Simulation summary

compound; space group; theory; cell volume per atom [A^3/atom]
PbMgSSe; R3m; GGA-PBEsol; 22.9